r2SCAN run on Sc5Ga2Si (No. 69), neutral gallium antisite on the silicon site, calculated in a cell of 32 atoms finished: avg. 1NN radial relaxation around the defect (+ outward, − inward) = 0.004 angstrom, maximum displacement of a host atom from its unrelaxed position = 0.025 angstrom
mBEEF run on ZrNbSb (Pnma), (100) surface, 14.7 Å film finished: workfunction = 3.0 eV
HSE06 run on LiBaP (11-20) surface (No. 187), 13.1 Å thick film finished: calculated electronic band gap = 1.2 eV
HSE06 run on YFeIn5 (No. 47), hafnium on the yttrium site, 1/4 substitution finished: electronic DOS in a window of about ±0.4 eV centered on the Fermi energy = 0.296 states/eV per atom, net spin magnetization integrated over the cell = 0.002 μB, largest on-site spin moment = 2.824 μB
r2SCAN run on tin ditelluride (SnTe2) (No. 205) (remark: doubtful) finished: electronic DOS in a window of about ±0.4 eV centered on the Fermi energy = 0.566 states/eV per atom
HSE06 run on ZrRuFeSn (110) surface (No. 216), 6.7 Å thick film finished: calculated electronic band gap = 0.0 eV
PBEsol run on FeCo6Al5 (No. 12), gallium on the aluminum site (site 3 of 3), 1/15 substitution finished: energy of substitution = 0.5 eV
PBEsol+DMFT run on V4ZnGeC2 (No. 187), nitrogen on the carbon site, 1/8 substitution finished: largest paramagnetic-state d-shell local moment at long times = 0.189 μB, largest instantaneous d-electron local moment = 1.841 μB
r2SCAN run on YNb2O6 (C2/m) finished: ΔH_f = -3.1 eV per atom
PBEsol run on nickel aluminate (NiAl2O4) (No. 141), copper on the aluminum site, 1/8 substitution finished: cell parameter a = 5.713 angstrom, c-axis lattice parameter = 8.101 angstrom, avg. dopant–NN distance (6 neighbors) = 2.040 angstrom, change in average atomic volume = 0.635 %
HSE06 run on GdCoB2 (No. 9) finished: largest on-site spin moment = 6.910 μB
r2SCAN run on TlGeVCl6 (No. 149), cadmium on the thallium site, 16.7% Cd substitution finished: calculated largest spacing between adjacent energy levels near the Fermi level = 1.386 eV, calculated E_LUMO − E_HOMO = 0.000 eV
rSCAN run on Nb5Tl (Cmmm) finished: electronic DOS in a window of about ±0.4 eV centered on the Fermi energy = 0.794 states/eV per atom
r2SCAN run on Sr2CN2F2 (11-20) surface (No. 164), 10.0 Å thick film finished: calculated electronic band gap = 3.3 eV
r2SCAN run on Mg2IrAl3 (R-3m), neutral Mg-on-Al antisite, 24-atom cell, from the pure elements finished: E_form = 0.5 eV
r2SCAN run on TaMoN (No. 129), scandium on the tantalum site, 1/8 substitution finished: cell parameter a = 3.087 angstrom, c-axis lattice parameter = 7.794 angstrom, avg. dopant–NN distance (5 neighbors) = 2.232 angstrom, change in average atomic volume = 0.389 %